post-reactive complex in the gas-phase abstraction reaction of RuOF4 with SiCl3 to give RuOF3 and SiCl3F, doublet; PBE0-D3(BJ)//ωB97X-D3(BJ) (remark: not checked against measurements); enthalpy at 298 K relative to the separated reactants -369.6 kJ/mol
reactant complex of the gas-phase ligand exchange Ta((CH3)3CN)(N(CH3)2)3 + AlH3 → TaH((CH3)3CN)(N(CH3)2)2 + AlH2(N(CH3)2), singlet; PBE0-D3(BJ)//ωB97X-D3(BJ) (remark: not checked against measurements); enthalpy at 298 K relative to the separated reactants -174.6 kJ/mol
the product complex of the gas-phase ligand exchange TaI5 + AlH3 → TaHI4 + AlH2I, singlet; r2SCAN-D4//ωB97X-D3(BJ) (remark: not checked against measurements); enthalpy at 298 K relative to the separated reactants -172.0 kJ/mol
reactant complex of the gas-phase oxygen transfer Rh(acac) + N2O → RhO(acac) + N2, triplet; acac: acetylacetonate; PBE0-D3(BJ)//ωB97X-D3(BJ) (remark: not checked against measurements; a ground state's spin is unsure); enthalpy at 298 K relative to the separated reactants -79.6 kJ/mol
reactant complex of the gas-phase reaction HfCpCl3 + SiH(NH2)3 → HfHCl3 + Si(NH2)3(cyclo[CHCHCHCHCH]), singlet; second reactant: a molecular model of a hydride on nitride; surface modeled: silicon nitride; PBE0-D3(BJ)//ωB97X-D3(BJ) (remark: not checked against measurements); enthalpy at 298 K relative to the separated reactants -66.5 kJ/mol
encounter complex of SiH3N(CH3)2 and SiCl2 preceding the gas-phase insertion that yields CH3N(CH3)SiH2SiHCl2, singlet; PW6B95-D3(BJ)//ωB97X-D3(BJ) (remark: not checked against measurements); enthalpy at 298 K relative to the separated reactants -89.4 kJ/mol
precursor complex for gas-phase conversion of Si(OCH3)3(CH2CH2CH3) and Si(O)(OSiH3)3 into Si(OCH3)3(CHCH2CH3) and Si(OH)(OSiH3)3, doublet; second reactant: a molecular model of a non-bridging oxygen, which is an Si-O radical; surface modeled: silica; ωB97M-V//ωB97X-D3(BJ) (remark: not checked against measurements); enthalpy at 298 K relative to the separated reactants -48.1 kJ/mol
product complex of the gas-phase ligand exchange Rh(acac)(cod) + SiH2Cl2 → Rh(cod)Cl + SiH2ClOC(CH3)(CHC(CH3)(O)), singlet; acac: acetylacetonate, cod: 1,5-cyclooctadiene; ωB97M-V//ωB97X-D3(BJ) (remark: not checked against measurements); enthalpy at 298 K relative to the separated reactants -46.1 kJ/mol
the product complex of the gas-phase ligand exchange SiH2Cl2 + Al(N(CH3)2)3 → SiHCl2N(CH3)2 + AlH(N(CH3)2)2, singlet; PBE0-D3(BJ)//ωB97X-D3(BJ) (remark: not checked against measurements); enthalpy at 298 K relative to the separated reactants -95.7 kJ/mol
gas-phase oxidative-addition intermediate (reactants RhCl3 + H2, product RhH2Cl3), singlet, with both the old and the new bonds; r2SCAN-D4//ωB97X-D3(BJ) (remark: not checked against measurements; a ground state's spin is unsure); enthalpy at 298 K relative to the separated reactants -33.4 kJ/mol
product-side complex on the gas-phase ligand-exchange pathway from NbCl5 + AlH3 to NbHCl4 + AlH2Cl, singlet; ωB97M-V//ωB97X-D3(BJ) (remark: not checked against measurements); enthalpy at 298 K relative to the separated reactants -180.7 kJ/mol
pre-reaction complex of the gas-phase protolysis SnCl2 + CH3OH → Sn(CH3O)Cl + HCl, singlet; r2SCAN-D4//ωB97X-D3(BJ) (remark: not checked against measurements); enthalpy at 298 K relative to the separated reactants -74.5 kJ/mol